LaMnNi₃Cu [P6₃/mmc, #194] by r2SCAN => net moment 0.74 μB/atom
MgGa2Br4 [Fd-3m] by PBE => net moment 0.00 μB/atom
WCl5 [C2/m] by r2SCAN => net moment 0.17 μB/atom
Cd₂SiTe₄ [I4̄, #82] by HSEsol => net moment 0.00 μB/atom